{"compound": "a-Al-Si-La-O-N (cation ratio Al:Si:La = 61:21:18, N/(N+O) = 0.4)", "method": "r²SCAN+rVV10", "remark": "a learned potential made the glass", "harmonic vibrational heat capacity per unit mass at 100 K [J/(g K)]": 0.187, "harmonic vibrational heat capacity per unit mass at 150 K [J/(g K)]": 0.306, "harmonic vibrational heat capacity per unit mass at 200 K [J/(g K)]": 0.410, "harmonic vibrational heat capacity per unit mass at 250 K [J/(g K)]": 0.495, "harmonic vibrational heat capacity per unit mass at 300 K [J/(g K)]": 0.564, "harmonic vibrational heat capacity per unit mass at 400 K [J/(g K)]": 0.660}
{"compound": "amorphous W75Zr25", "method": "r²SCAN", "remark": "a learned potential made the glass; some cells are partly ordered", "harmonic vibrational heat capacity per unit mass at 100 K [J/(g K)]": 0.112, "harmonic vibrational heat capacity per unit mass at 150 K [J/(g K)]": 0.133, "harmonic vibrational heat capacity per unit mass at 200 K [J/(g K)]": 0.142, "harmonic vibrational heat capacity per unit mass at 250 K [J/(g K)]": 0.146, "harmonic vibrational heat capacity per unit mass at 300 K [J/(g K)]": 0.149, "harmonic vibrational heat capacity per unit mass at 400 K [J/(g K)]": 0.152}
{"compound": "amorphous Zr45Hf34Y21 oxynitride with 8% N", "method": "r²SCAN+rVV10", "remark": "a learned potential made the glass", "harmonic vibrational heat capacity per unit mass at 500 K [J/(g K)]": 0.424, "harmonic vibrational heat capacity per unit mass at 600 K [J/(g K)]": 0.437}
{"compound": "a-Ta0.52Ti0.48Ox", "method": "r²SCAN+rVV10", "remark": "a learned potential made the glass", "harmonic vibrational heat capacity per unit mass at 500 K [J/(g K)]": 0.465, "harmonic vibrational heat capacity per unit mass at 600 K [J/(g K)]": 0.483}